DFT results

According to r²SCAN, orthorhombic FeBiO4 in Cmmm has a unit-cell edge length a of 6.630 Å, a b-axis lattice constant of 6.788 Å and a cell length c of 3.227 Å.